| crystal | space group | method | remark | ΔE_mix vs. R-3 PbSnO3 and R-3 SrSnO3 [meV atom⁻¹] |
|---|---|---|---|---|
| SrPbSn2O6 | R3 | DFT-r2SCAN | doubtful: the cell and its end members may not have kept one structure | 16.38 |